orthorhombic Al2Fe3 (space group Fdd2, no. 43) was studied in DFT (PBEsol), where its density of states within about 0.2 eV of the Fermi level equals 0.776 states/eV per atom, its spin polarisation near the Fermi level equals -36.70 % and its largest spin moment on one atom equals 2.085 μB.